compound, system, functional, remark, decadic logarithm of the forward rate coefficient in s⁻¹ at 200 °C, decadic logarithm of the forward rate coefficient in s⁻¹ at 300 °C, decadic logarithm of the forward rate coefficient in s⁻¹ at 400 °C
reaction Si3H8* → SiH3SiHSiH3* + H* on Si-terminated MnP-type RhSi(011) (axes b < a < c) precovered with 4.4 PF3 per nm², 1.58 nm² cell, harmonic transition-state theory on rev-vdW-DF2, this method missed its lab check on clean surfaces' barriers; it may split as it lands, 5.1, 6.1, 6.7